When a neutral Hf$_\text{i}$ center in Tl$_{2}$PbHfS$_{4}$ (space group C2/c, monoclinic) (supercell of 32 atoms) is calculated with SCAN0, the calculated widest gap in the density of states around E$_{F}$ is 0.857 eV and the calculated E$_{LUMO}$ − E$_{HOMO}$ is 0.000 eV. When a Fe$_\text{In}$ center (site 5 of 8) in ordered InP$_{0.125}$As$_{0.875}$ (space group Cm, monoclinic) (1 in every 16 substituted) is calculated with r²SCANh, the calculated widest gap in the density of states around E$_{F}$ is 0.643 eV, the calculated E$_{LUMO}$ − E$_{HOMO}$ is 0.643 eV, the cell spin magnetic moment is 5 μB and the largest local magnetic moment (spin contribution) is 3.798 μB.